DFT results

corundum (aluminium oxide), Cl(O)–N(O) complex, q = 0, point group C1
functional: r²SCAN
mean distance from N to 3 Al neighbours (for the defect's N): 1.851 Å
net spin moment: 0 μB